{"formula": "Rh₂Ni", "sg": "#12", "case": "constrained to the Co₂Ni lattice", "xc": "r²SCAN", "mean distance to the nearest neighbour [Å]": 2.429, "mean distance from the Rh site to its 12 nearest neighbours [Å]": 2.473}
{"formula": "CuNbMo14", "sg": "Cmmm", "xc": "r²SCAN", "longest distance from Mo to its first shell of neighbours [Å]": 3.200}
{"formula": "RbLiAg2Te2", "sg": "P-3m1", "xc": "HSE06", "energy of formation [eV per atom]": -0.72}
{"formula": "Sc₆SiTe₄S", "sg": "#12", "xc": "GGA-PBEsol", "calculated band gap [eV]": 0.00}